tetragonal BeHgSi$_{2}$As$_{4}$ (I$\bar{4}$, tetragonal) was studied in HSE12s (remark: doubtful), where its electron band mass equals 0.46 mₑ.
orthorhombic PbSiO$_{3}$ (Pmmn, orthorhombic) was studied in LMBJ, where its electron band mass equals 0.51 mₑ.
trigonal Cd$_{4}$HgZnS$_{6}$ (P3m1, trigonal) was studied in DFT-PBEsol, where its electron band mass equals 0.09 mₑ.
Within HLE16, rhombohedral Sc$_{3}$Al$_{2}$Ga$_{2}$N$_{7}$ (R3m, rhombohedral) is found to have an electron band mass of 0.59 mₑ.
monoclinic As$_{2}$Se$_{3}$ (C2/m, monoclinic) (at 3 GPa) was studied in r2SCAN+D3(BJ), where its electron band mass equals 0.22 mₑ. Experiment gives As2Se3 (phase not stated) at ambient pressure an electron mass of 0.36 m_e.
BaCa3S4 (P4/mmm) was studied in DFT (LDA), where its electron band mass equals 0.42 mₑ.
Within TASK, Sr2SnGeP4 (I-4) is found to have an electron band mass of 0.61 mₑ.
triclinic ScBiSe$_{3}$ (P$\bar{1}$, triclinic) was studied in DFT (r2SCAN), where its electron band mass equals 1.15 mₑ.
Ca3Y2MoO9 (P-3m1) was studied in DFT-PBEsol (remark: doubtful), where its electron band mass equals 0.83 mₑ.
Ga4P3Bi (I-42m) was studied in DFT (r2SCAN), where its electron band mass equals 0.08 mₑ.
Within GLLB-SC, MgSn2Cl6 (C2/m) is found to have an electron band mass of 0.70 mₑ.
Within DFT (LDA), monoclinic C$_{13}$H$_{10}$N$_{4}$O$_{5}$ (C2, monoclinic) (at 1 GPa) (remark: doubtful) is found to have an electron band mass of 3.28 mₑ.
Within DFT-PBEsol, monoclinic ordered In$_{0.3}$Ga$_{0.3}$Al$_{0.4}$P$_{0.6}$As$_{0.4}$ (Cm, monoclinic) is found to have an electron band mass of 0.10 mₑ.
rhombohedral Li$_{4}$MgP$_{2}$ (R$\bar{3}$m, rhombohedral) was studied in DFT (r2SCAN), where its electron band mass equals 0.23 mₑ.
Within DFT-PBEsol, MgCdO2 (Pmmn) is found to have an electron band mass of 0.21 mₑ.
Within DFT-PBEsol, tetragonal AgCuCdSiSe$_{4}$ (I$\bar{4}$, tetragonal) (remark: doubtful: the gap is so narrow that the bands may be inverted) is found to have an electron band mass of 0.05 mₑ.
Within DFT (LDA), rhombohedral NaBrF$_{2}$ (R$\bar{3}$m, rhombohedral) (at 5 GPa) is found to have an electron band mass of 0.71 mₑ.
hexagonal KCdCO$_{3}$F (P$\bar{6}$m2, hexagonal) (at 6 GPa) was studied in DFT (r2SCAN), where its electron band mass equals 0.44 mₑ.
Within r2SCAN+D3(BJ), α-N (Pa$\bar{3}$, cubic) is found to have an electron band mass of 1.75 mₑ.
trigonal CdNi$_{2}$Br$_{6}$ (P$\bar{3}$1m, trigonal) was studied in optB88-vdW+U (remark: doubtful), where its electron band mass equals 2.08 mₑ.
triclinic SnTeS$_{4}$ (P$\bar{1}$, triclinic) (+1% biaxial strain in the (100) plane) was studied in r2SCAN+D3(BJ), where its electron band mass equals 0.54 mₑ.
Within GLLB-SC, tetragonal CaTiO$_{3}$ (remark: doubtful) is found to have an electron band mass of 0.95 mₑ.
Within DFT-PBEsol, H4PbAsCl3 (R3, rhombohedral) is found to have an electron band mass of 0.32 mₑ.
Within mBEEF, orthorhombic InS (Pnnm, orthorhombic) (+3% shear strain between [010] and [001]) is found to have an electron band mass of 0.41 mₑ. In experiments on unstrained InS (orthorhombic, Pnnm), the electron mass is 0.4 m_e.